DFT results

PBEsol run on Hf₄MnRh₃ (P4/mmm) finished: lowest zone-centre optic mode frequency (negative when imaginary) = 50.11 cm-1
HSE06 run on beta-MoB₂, S replacing B (SB) (site 2 of 2), 1/16 substitution finished: near-Fermi-level density of states (DOS, window half-width ≈ 0.4 eV) = 0.231 states/eV per atom
vdW-DF run on LiZn₂AlO₄ (I4̄2m), neutral Zn vacancy (VZn), supercell size: 40 atoms finished: total spin magnetic moment of the cell = 2 Bohr magnetons, maximum atom-resolved spin moment = 0.350 Bohr magnetons
HSE06 run on Sn₂Ge₃C (P3m1), (112̄0) face, film 7.9 angstroms in thickness (remark: doubtful: this k-mesh is coarse for a metal) finished: ionization potential = 4.6 eV